compound	space group	case	theory	remark	formation energy relative to the unstrained crystal at -2% biaxial strain in the (111) plane, most stable orientation [meV]
Au	Fm-3m	Be on Au's site	GGA-PBEsol	it may have changed its form; this method missed its lab check	-134